DFT results

We ran DFT (PBE) on Nb₂CO (P3m1) (at the lattice parameters of Nb₂CN) and found that its density of states within about 0.2 eV of the Fermi level is 0.395 states/eV per atom, its mean Fermi velocity is 2.546 10⁵ m/s, its Drude plasma energy (mean over directions) is 2.421 eV, its Drude plasma energy (in the basal plane) is 2.519 eV, its Drude plasma energy (along c) is 2.213 eV and its resistivity times mean free path, ρλ (mean over directions) is 27.01 10⁻¹⁶ Ω m².